First-principles data

[DFT-r2SCAN] HfNa2Cl4Br2 (I4/m, no. 87): lowest zone-center optical phonon frequency (negative if imaginary) = -49.99 cm⁻¹, average electronic part of the relative permittivity = 2.862, mean long-wavelength refractive index = 1.692, birefringence (n_e − n_o) = 0.073
[DFT-PBEsol] HgAg2GeS4 (I-42m, no. 121): C44 = 23.82 GPa, Poisson's ratio (Voigt–Reuss–Hill average) = 0.378, speed of sound (longitudinal, polycrystalline) = 3.947 km s⁻¹, polycrystalline transverse sound velocity = 1.747 km s⁻¹, elastic-constant Debye temperature T_D = 208.1 K